Calculated properties

[DFT-LDA] Pb₄CdTe₂Se₃ (space group Cm, monoclinic) (remark: doubtful: it includes the strain energy of another functional's geometry): energy of mixing from Pb4CdTe5 and Pb4CdSe5 in the I4/m structure = 20.21 meV/atom